Task: estimate the HSE result for Cu2Eu3Se4 [P-1].
Answer: atomic volume 26.0 Å³/atom

Q: What does r2SCAN+rVV10 give for PtBeSe3 [P3m1]?
A: The atomic volume is 19.7 Å³/atom.

Task: estimate the r²SCAN result for Pd2FeGe3 [Pnma].
Answer: atomic volume 15.3 Å³/atom

Task: estimate the r2SCAN+rVV10 result for BPTeSe3 [P1].
Answer: atomic volume 23.9 Å³/atom

Task: estimate the r2SCAN+rVV10 result for YC (yttrium monocarbide) [Cmc21].
Answer: atomic volume 16.6 Å³/atom

Task: estimate the r²SCAN result for SrY3HfN5 [P21/m].
Answer: atomic volume 14.5 Å³/atom

Task: estimate the r²SCAN result for In6B [Cm].
Answer: atomic volume 25.7 Å³/atom

Q: What does r2SCAN+rVV10 give for CdAg2GeTe4 [P-421m]?
A: The atomic volume is 31.7 Å³/atom.

Task: estimate the r²SCAN result for Ni2NbTi [P-3m1].
Answer: atomic volume 13.6 Å³/atom

Task: estimate the r²SCAN result for Mg3B2Te6 [R-3c].
Answer: atomic volume 35.0 Å³/atom

Task: estimate the r²SCAN result for ZnCuSrF7 [P21/c].
Answer: atomic volume 12.9 Å³/atom

Q: What does r²SCAN give for Co7Sm5BH9 [P4/nmm]?
A: The atomic volume is 12.4 Å³/atom.

Q: What does r²SCAN give for Cs26B2P6Te7 [P-3]?
A: The atomic volume is 45.4 Å³/atom.

Q: What does r²SCAN give for MnCr2Ge [P4/mmm]?
A: The atomic volume is 14.5 Å³/atom.

Task: estimate the GGA-PBEsol result for Co2Zr6C5N [Pmmm].
Answer: atomic volume 12.6 Å³/atom

Task: estimate the r²SCAN result for Cu2RuCa3 [P21/m].
Answer: atomic volume 23.8 Å³/atom